{"formula": "SiCl3F/NbSi2(10-12) (Si-terminated)", "xc": "r2SCAN+rVV10//rev-vdW-DF2", "remark": "the same calculation in rev-vdW-DF2 missed its lab check", "adsorption energy (negative if bound) [eV]": -0.40, "formation energy (against HF(g), SiH4(g), HCl(g) and H2(g)) [eV]": -4.26}
{"formula": "Pca2₁ Hf0.5Zr0.5O2 with 6.25% Mg on cation sites, compensated by vacancies on 3.12% of O sites", "case": "(111) film at 0% biaxial strain, one quasi-random Hf15Zr15Mg2O62 cell", "xc": "r2SCAN+rVV10", "volume per cation site [Å³]": 33.44, "mean polar displacement of the anions from their fluorite sites [Å]": 0.244, "mean in-plane stress (positive if tensile) [GPa]": 0.0}
{"formula": "bare W(110)", "case": "surface W atom (bonded to 10 W, and to N of the adsorbate; level with the adsorbate-free surface's top heavy atom) beside reacted NF3 (split into N (on W) and 3 × F (on W)), coverage 0.88 per nm²", "xc": "r2SCAN on r2SCAN+rVV10 geometries", "remark": "other products may be lower", "Bader charge of W (ground state) [e]": 0.46, "Bader charge of W (with the core hole, counting its charge) [e]": -0.09}
{"formula": "slab model of the orthorhombic Pca21 ZrO2 (101) surface (free-standing, 8 cation layers)", "case": "polar axis c, at +1.5% biaxial strain, with 1 × (OH⁻ added on the positive face and H⁺ added on the negative face) per 38 Å² cell", "xc": "one-shot HSE06 on r2SCAN+rVV10 orbitals and geometries", "remark": "this method missed its lab check; sensitive to the arrangement of H; the k-mesh can miss a band edge", "ionisation energy (from the bulk band edge, polarization's positive face) [eV]": 8.16, "ionisation energy (from the bulk band edge, polarization's negative face) [eV]": 6.72}
{"formula": "single Cr adatom on a free-standing pristine hexagonal SiO2 bilayer", "xc": "r2SCAN+rVV10", "remark": "not checked against measurements", "barrier to pass through the sheet from where it lands [eV]": 0.63}
{"formula": "amorphous InGaZnO4", "case": "O atom (bonded to 2 In, 1 Ga and 1 Zn; 3.30 Å from the defect) at an O vacancy (charge +2; the missing O was bonded to 2 Ga and 1 Zn; nearest metals Ga at 2.3 Å, Zn at 2.4 Å, Ga at 2.4 Å, Ga at 3.1 Å and In at 3.5 Å)", "xc": "LAK on r2SCAN geometries", "remark": "such values missed their lab check; a learned potential made the glass; the sign means little, as η is near 1", "quadrupole coupling C_Q of ¹⁷O [MHz]": 1.62}
{"formula": "pristine ruthenium (0001) substrate", "case": "C atom (bonded to H and 2 C, and to Ru of the surface) of intact adsorbed acetylacetone (enol), coverage 0.99 per nm²", "xc": "r2SCAN on r2SCAN+rVV10 geometries", "Bader charge of C (ground state) [e]": -0.11, "Bader charge of C (with the core hole, counting its charge) [e]": -1.23, "adsorbate's gain of Bader electrons with the core hole (which overstates the charge transfer)": 0.81}
{"formula": "the reaction CH3O* → CH3* + O* on Ir(211)", "xc": "r2SCAN+rVV10//rev-vdW-DF2", "remark": "not checked against measurements", "reaction energy (each species adsorbed separately) [eV]": -0.82}
{"formula": "thermal RhSi ALD (first pulse: Rh(C5H5)(C2H4)2, second pulse: Si2H6, substrate: Si-terminated RhSi(011), prototype: MnP, axes: b < a < c)", "case": "doses: 10 Pa for 2 s then 100 Pa for 10 s, with 5 s purges", "xc": "a mean-field microkinetic model on RPBE//rev-vdW-DF2 (worse than guessing on published processes)", "remark": "this model missed its lab check; the model has no sink for the precursor's carbon, so any that stays limits growth; no growth of RhSi; that may be false, as this functional puts deposition too far uphill", "net Rh growth per cycle (200 °C) [atoms/nm²]": 0.00, "net Si growth per cycle (200 °C) [atoms/nm²]": 0.00, "net Rh growth per cycle (300 °C) [atoms/nm²]": 0.00, "net Si growth per cycle (300 °C) [atoms/nm²]": 0.00, "net Rh growth per cycle (400 °C) [atoms/nm²]": 0.00, "net Si growth per cycle (400 °C) [atoms/nm²]": 0.00}
{"formula": "near-interface Si dangling bond backed by three Si, Si2N2O on Si(001)", "case": "1.0 Å into the Si from interface 2, total charge 0, reaction: Si-H + H2O → Si-OH + H2", "xc": "HSE06", "remark": "one path at one site in one model; not checked against measurements", "forward barrier [eV]": 1.24, "reverse barrier [eV]": 1.19, "reaction energy (final less initial state) [eV]": 0.04}
{"formula": "H adsorbed on clean Ge(100)-p(2×2) with tilted dimers, 9.4 atoms/nm²", "case": "reaction H(g) → H(surface), 1.28 nm² cell", "xc": "RPBE//r2SCAN+rVV10", "remark": "r2SCAN+rVV10 missed its lab check on metals; a rebuilt layer, which a real surface needn't reach", "mean reaction energy (from zero up to this coverage) [eV]": -2.50}
{"formula": "AlCl3 adsorbed on Si(100)-(2×1) with one OH and one H per dimer, all OH on the same side of the row", "case": "coverage 0.85 per nm², intact", "xc": "CCSD(T)-corrected RPA+rSE//r2SCAN+rVV10", "remark": "not checked against measurements; counts from the monomer, though the vapour can be largely dimers", "adsorption energy (negative if bound) [eV]": -1.98}
{"formula": "splitting of a free MoBr2(CO)2 molecule into neutral MoBr(CO)2 and Br fragments", "xc": "CCSD(T)//ωB97X-D3(BJ)", "remark": "not checked against measurements; a ground state's spin is unsure", "bond dissociation energy at 0 K [eV]": 3.41}
{"formula": "Pca2₁ HfO2 with 12.5% Yb on cation sites, compensated by vacancies on 3.12% of O sites", "case": "stress-free, one quasi-random Hf28Yb4O62 cell, uniform polarization reversal with oxygen crossing the cation planes, through Pbcm", "xc": "LDA", "remark": "not checked against measurements", "switching barrier [meV per formula unit]": 178.8, "energy of the reversed state relative to the start, with the dopants left in place [meV per formula unit]": 16.5, "spontaneous polarization (half the charge switched along c) [μC/cm²]": 70.8}
{"formula": "disordered bcc W0.917Ru0.083 alloy slipped on (110) by half the Burgers vector 1/2[1-11]", "case": "without segregation", "xc": "PBEsol on r2SCAN geometries", "remark": "not checked against measurements", "generalized stacking fault energy [mJ/m²]": 1492}
{"formula": "dissociation of SeO⁻ into Se⁻ and O in the gas phase", "xc": "ωB97M-V//ωB97X-D3(BJ)", "remark": "not checked against measurements", "dissociation energy at 0 K [eV]": 3.73}
{"formula": "Ta-on-Li substitutional defect at the 180° ferroelectric domain wall parallel to (11-20) in R3c LiNbO3", "case": "the Y wall, charge +4, defect at (0.25, 0.25, 0.25) of the non-polar parent's rhombohedral cell, one defect per 82 Å² of wall", "xc": "PBEsol on r2SCAN+rVV10 geometries", "remark": "not checked against measurements; uncorrected for its images' field, which can attract the wall", "size of its energy difference between the two domains [eV]": 0.001}
{"formula": "gaseous BFCl⁻", "case": "singlet, anion of: chlorofluoroboron", "xc": "ωB97X-D3(BJ)", "Hirshfeld charge on the B atom [e]": -0.32, "Hirshfeld charge on the F atom [e]": -0.23, "Hirshfeld charge on the Cl atom [e]": -0.45}
{"formula": "the gas-phase dissociation Ti(NHMe)(OMe)3 → Ti(NHMe)(OMe)2 + OCH3", "xc": "r2SCAN-D4//ωB97X-D3(BJ)", "remark": "not checked against measurements", "bond dissociation energy at 0 K [eV]": 4.10}
{"formula": "α-SnO", "sg": "P4/nmm", "case": "Li_i", "xc": "DD-RSH-CAM + a hydrogenic model with r2SCAN's band mass", "remark": "an unsure finite-size correction; a lower state may be missing; the host's gap may be too wide; this method missed its lab check", "transition level above valence band (+1/0) [eV]": 0.49, "transition level below conduction band (+1/0) [eV]": 0.01}
{"formula": "reaction tmeda* → CH3N(CH3)CH2CHN(CH3)CH3* + H* on Ni-terminated δ-Ni2Si(100) (axes b < a < c)", "case": "tmeda: tetramethylethylenediamine", "xc": "r2SCAN+rVV10//rev-vdW-DF2", "remark": "the same calculation in rev-vdW-DF2 missed its lab check", "activation barrier from the adsorbed reactant [eV]": 1.16, "energy of the transition state relative to the gas-phase reactant [eV]": -1.65}
{"formula": "Hf0.5Zr0.5O2 with the monoclinic P21/c structure, Bi acceptors on 18.8% of the cation sublattice, O-site vacancies (4.69%) providing charge compensation", "case": "stress-free, one quasi-random Hf13Zr13Bi6O61 cell", "xc": "r2SCAN+rVV10", "effective coordination number of Bi": 5.4, "mean bond length of Bi [Å]": 2.277, "effective coordination number of Hf": 6.4, "mean bond length of Hf [Å]": 2.123, "effective coordination number of Zr": 6.4, "mean bond length of Zr [Å]": 2.135}
{"formula": "regular In-O bond near the amorphous Al2O3/bixbyite In2O3(001) interface", "case": "0.6 Å into the bixbyite In2O3 from interface 2, total charge 0, reaction: In-O + H2 → In-H + H-O", "xc": "HSE06", "remark": "one path at one site in one model; not checked against measurements", "energy of the initial state relative to the neutral site alone and H2 in the gas [eV]": 0.63, "energy of the transition state relative to the neutral site alone and H2 in the gas [eV]": 1.94, "energy of the final state relative to the neutral site alone and H2 in the gas [eV]": 1.86}
{"formula": "amorphous GaZnO_x (Ga/Zn = 1/1)", "case": "O atom (bonded to 1 Ga and 2 Zn at 1.83 to 1.95 Å), defect-free, quenched sample 2", "xc": "r2SCAN with semicore states", "remark": "such values missed their lab check; a learned potential made the glass", "quadrupole coupling C_Q of ¹⁷O [MHz]": 3.67}
{"formula": "amorphous HfO2 with 6.7 OH/nm²", "case": "reaction HexSH → C6H13S* + H* (by S-H scission; HexSH = hexanethiol), 1.19 nm² cell", "xc": "rev-vdW-DF2//r2SCAN+rVV10", "remark": "not checked against measurements; one patch of a glass that a learned potential made; other bonds change too", "reaction energy (from the separated reactants to the adsorbed products) [eV]": -0.75}
{"formula": "an isolated pair of neutral V and Ba atoms", "case": "lowest electronic state found, relative to the separate atoms", "xc": "scalar-relativistic CCSD(T)", "remark": "not checked against measurements; less sure, as one determinant describes the pair poorly", "interaction energy (2.4 Å apart) [eV]": 0.152}
{"formula": "amorphous 2:3:1 indium-gallium-zinc oxide", "case": "O atom (bonded to 1 In and 2 Ga; 3.34 Å from the defect) at interstitial H (charge -1; as a hydroxyl; nearest metals Ga at 2.5 Å, Ga at 2.7 Å, In at 2.8 Å, In at 3.0 Å and Ga at 3.2 Å)", "xc": "r²SCAN", "remark": "not checked against measurements; a learned potential made the glass; it may ionize in a larger cell; metals trap two of the electrons, and in HSE06 such forms are almost never as stable as charge +1; without the cell's charged background, about 0.2 eV higher per unit of positive charge; with the core hole its sign may differ", "initial-state O 1s binding-energy shift (relative to its element's mean in the defect-free film) [eV]": -0.20, "initial-state O 1s binding-energy shift (relative to the same atom without the defect) [eV]": 0.06}
{"formula": "amorphous Si3N4 surface terminated with 4.3 NH2 and 4.3 NH per nm²", "case": "etch step (*N)SiF3 + HF(g) → *NH + SiF4(g) (HF breaking the last Si-N back bond, with a neighbouring group of the surface as the proton's relay; once the site has reacted with 2 HF; the site also has a dative bond to *NH2), at the Si that starts bonded to F at 1.61, F at 1.61, F at 1.63, N at 1.73 and N at 2.15 Å, whose 1.73 Å bond breaks, 1.16 nm² cell", "xc": "r2SCAN+rVV10", "remark": "its edge-sharing tetrahedra may be unusually reactive; one patch of a glass that a learned potential made; one site of one small amorphous model; the surface is metastable, as it has a lower form", "length of the new N-H bond in the product (shorter of two) [Å]": 1.01, "length of the new N-H bond in the product (longer of two) [Å]": 1.02}
{"formula": "stack with 4 ML of (110) BCC Mo between bottom and top (110) BCC W", "case": "listed from the bottom up, strained by up to 0.4%, close-packed rows parallel", "xc": "r2SCAN + Landauer transport", "remark": "this method missed its lab check on sharp joins of pure metals; an idealized interface", "specific resistance [fΩ m²]": 0.178, "mean electron reflection probability [%]": 12.6, "Landauer conductance per area [×10¹⁵ S/m²]": 0.7057}
{"formula": "amorphous InZnO_x (In/Zn = 1/1)", "case": "O atom (bonded to 2 In and 1 Zn; to 1 In and 2 Zn without the defect; 2.36 Å from the defect) at interstitial H (charge -1; as H on metal; nearest metals Zn at 1.6 Å, In at 2.1 Å, In at 2.3 Å, Zn at 2.6 Å and Zn at 3.1 Å)", "xc": "HSE06 on r2SCAN geometries", "remark": "such values missed their lab check; a learned potential made the glass; usually not the lowest form at this charge; includes a lasting rearrangement of the glass", "quadrupole coupling C_Q of ¹⁷O [MHz]": 3.85}
{"formula": "gas-phase dissociation Mo(O)MeCl → Mo(O)Me + Cl", "xc": "B2GP-PLYP-D3(BJ)//ωB97X-D3(BJ)", "remark": "not checked against measurements", "bond dissociation energy at 0 K [eV]": 4.71}
{"formula": "gaseous FeO(OH)", "case": "name: hydroxooxoiron", "xc": "B2GP-PLYP-D3(BJ)//ωB97X-D3(BJ)", "remark": "not checked against measurements", "anion vertical detachment energy [eV]": 2.07}